DFT results

compound; symmetry; case; experiment; functional; remark; result
tetragonal PtMoHf2; P4/mmm, no. 123; -; -; r2SCAN; -; N(E) within ~0.4 eV of EF 0.614 states/eV per atom
triclinic AlInZnSeTe3; P1, no. 1; -; -; SevenNet-l3i5 (machine-learned potential); -; ΔHf -0.50 eV per atom
BaSb2O6; P4/mmm; +1% biaxial strain in the (001) plane; -; r2SCAN; -; εzz (z normal to the (001) plane) -0.603 %
hexagonal CuPdBa2P2; P-6m2, no. 187; -; -; HSE06; -; N(E) within ~0.2 eV of EF 0.206 states/eV per atom
monoclinic ZrHfLa2N2O4; C2, no. 5; -; -; PBEsol; -; V/N 13.8 Å³ per atom
TaNbCN; P-3m1; -; -; r2SCAN; -; "crystallographic density Dx 11.01 g/cm3; mean NN distance 2.234 Å; a-axis lattice constant 3.020 Å; c-axis lattice parameter 11.45 Å; average distance from the Nb site to its 6 nearest neighbors 2.282 Å"
monoclinic SnPb3S4; C2/m, no. 12; (001)-plane biaxial strain: -1.5%; -; r2SCAN; -; "energy relative to the unstrained structure 4.191 meV/atom; average in-plane stress (σxx + σyy)/2 (tensile > 0) -1.720 GPa"
orthorhombic InSbTe3; Cmc2_1, no. 36; -; -; HISS; -; calculated minimum vertical band gap 1.317 eV
hexagonal AgSrSi; P6_3/mmc, no. 194; -; -; WC; -; N(E) within ~0.2 eV of EF 0.967 states/eV per atom
trigonal InScN2; P3m1, no. 156; -; -; MS-B86bl; -; V/N 15.3 Å³ per atom
CdZn2SSe2; I-4m2; -; -; PBEsol+D3(BJ); -; V/N 22.3 Å³ per atom
hexagonal BaLiAs; P-6m2, no. 187; -; -; optB88-vdW; -; calculated minimum vertical band gap 0.762 eV
ZrVB4; P6/mmm; 1 + 1 superlattice; -; PBEsol+DMFT; -; "largest long-lived d-shell local moment in the paramagnetic state 0.134 μB; maximum instantaneous local moment of a d shell 1.777 μB; effective mass enhancement 1.155"
tetragonal AgPtZn2; P4/mmm, no. 123; -; -; WC; -; ΔHf -0.39 eV per atom
monoclinic PtSnS2TeSe; C2/m, no. 12; [010] axis strained by +2.4%, remaining dimensions unchanged; -; MVS; -; calculated minimum vertical band gap 1.178 eV
rhombohedral Ra4AsP3H4; R3m, no. 160; -; -; r²SCAN+D3(BJ); doubtful: it includes the strain energy of another functional's geometry; mixing energy relative to RaAsH and RaPH in the R3m structure 1.804 meV/atom
cubic Rb2SiH6; Fm-3m, no. 225; -; -; r2SCAN; -; calculated energy band gap 2.58 eV
tetragonal NiMn2Cr; P4/mmm, no. 123; -0.75% [100] uniaxial strain; -; optPBE-vdW; doubtful; magnetic moment per atom 1.08 μB/atom
MgNaAgSnS4; I-4; -; -; vdW-DF3-opt2; -; ΔHf -0.85 eV per atom
PtSeSO8; Cm; +1.6% biaxial strain in the (010) plane; -; rVV10; -; V/N 14.0 Å³ per atom
orthorhombic IrTi; Cmmm, no. 65; +1.5% (001) biaxial strain, out-of-plane dimension fixed; unstrained IrTi (phase not stated): band gap 0 eV (a metal, no gap); HSE06; -; calculated energy band gap 0.00 eV
orthorhombic S; Cmme, no. 67; -; -; TM; -; calculated minimum vertical band gap 1.449 eV
hexagonal CuBa2LiP2; P-6m2, no. 187; -; -; HSE06; -; electron effective mass m* 0.52 mₑ
BiMoN3; Pmc21; -; -; PBEsol; -; bulk modulus B 93 GPa
Nb3Co2Al3; P-62m; on the lattice of Nb3Co2In3; -; LDA; -; magnetic moment per atom 0.00 μB/atom
Mg3Hg2Se5; R3m; -; -; HSE12; -; calculated energy band gap 1.60 eV
tetragonal Al4GaN5; I-4, no. 82; at a pressure of 2.5 GPa; -; PET-MAD-S 1.6 (machine-learned potential); -; "direction-averaged lattice contribution to the thermal conductivity at 300 K 101.9 W m-1 K-1; lattice thermal conductivity perpendicular to the c axis at 300 K 105.7 W m-1 K-1; c-axis phonon thermal conductivity κph at T = 300 K 94.33 W m-1 K-1; isotropic average of the lattice thermal conductivity tensor at 300 K in the absence of isotopic disorder 105.9 W m-1 K-1"
orthorhombic BiZnI; Cmcm, no. 63; -0.8% [001] uniaxial strain; -; LDA; -; "energy relative to the unstrained structure 0.145 meV/atom; uniaxial stress (tension positive) -0.155 GPa"
tetragonal AgAuPtTi; I-4m2, no. 119; -; -; PET-MAD-S 1.6 (machine-learned potential); -; "G_VRH 50.59 GPa; isotropic Young's modulus in the Voigt–Reuss–Hill (VRH) scheme 137.1 GPa; second-order elastic constant C11 190.9 GPa; second-order elastic constant C12 133.7 GPa; second-order elastic constant C13 133.3 GPa; second-order elastic constant C33 251.6 GPa"
trigonal Ti2SSeTe2; P3m1, no. 156; -; -; PBEsol+DMFT; -; "largest long-lived d-shell local moment in the paramagnetic state 0.113 μB; maximum instantaneous local moment of a d shell 1.562 μB; effective mass enhancement 1.144"
trigonal Al8HfY3; P3m1, no. 156; -; -; MACE-MPA-0 (machine-learned potential); -; ΔHf -0.48 eV per atom
cubic AlMn; Pm-3m, no. 221; +2% (111) biaxial strain, out-of-plane dimension fixed; -; r2SCAN; without LO-TO splitting; highest Γ-point phonon frequency 306 cm^-1